Q: What does PBEsol give for GaBSb2 (P-4m2)?
A: The elastic constant C44 is 54.12 GPa, the Voigt-Reuss-Hill Poisson ratio ν_VRH is 0.247, the H_V (empirical estimate) is 6.626 GPa, the polycrystalline P-wave velocity is 4.701 km s⁻¹, the polycrystalline transverse sound velocity is 2.724 km s⁻¹ and the elastic Debye temperature θ_D is 317.6 K.